With r2SCAN, we obtain for Ca2LuS3 (space group No. 164) a 633 nm reflectivity contrast between light polarizations of 24 points, a mean imaginary relative permittivity ε″ due to interband transitions in the 800–2500 nm range of 6.7, a mean absorption cross section per unit volume of a small sphere in water at wavelengths from 700 to 1350 nm of 32.5 μm² per μm³ and a mean absorption cross section per unit volume of a small sphere in water at wavelengths from 400 to 700 nm of 9.0 μm² per μm³.